Compound; Space group; System; Theory; Remark; Result
4H-SiC; P63mc; B on C's site next to B on Si's site; HSE06; -; "total magnetisation (charge state 0) 0 Bohr magnetons; total magnetisation (charge state -1) 1 Bohr magnetons; total magnetisation (charge state -2) 0 Bohr magnetons"
Ba2ZnSb2; Ibam; K on Ba's site; r²SCAN+rVV10 with HSE06 band edges; -; "(1-/0) level relative to the valence band maximum 0.02 eV; (1-/0) level's depth below the conduction band minimum 0.78 eV"
tetragonal Sr₃Lu₂O₆; I4/mmm; -; r2SCAN; -; "E above hull 125 meV atom⁻¹; E_coh 6.10 eV per atom; density ρ 6.55 g/cm³"
Mo6SbS8; R-3; (11-20) surface, ending in half a plane of S over half a plane of S and Mo; r2SCAN; -; half the trace of the surface stress tensor (tensile positive) 0.0 N/m
BaTb2S4; Pnma; interstitial H; HSE06; 4f levels left out; "(1-/1+) level relative to the valence band maximum 1.95 eV; (1-/1+) level's depth below the conduction band minimum 0.63 eV"
monoclinic Rb₄ThMo₄O₁₆; C2/c; v_Rb, site 8f at 0.23 0.25 0.65; r²SCAN with HSE06 band edges; -; "unpaired-spin count for q = +1 0.00; unpaired-spin count for q = 0 1; unpaired-spin count for q = -1 0.00"
Be2Ge2AsP3; C2; (001) surface, ending in half a plane of As over Be, from the bulk band edges; HSE06; -; E_vac − E_CBM 3.58 eV
hexagonal Ca₅Sb₃; P6₃/mcm; neutral v_Sb, Sb-rich; r²SCAN+rVV10; -; "formation energy of the unrelaxed defect 4.11 eV; net moment change 1.1 Bohr magnetons"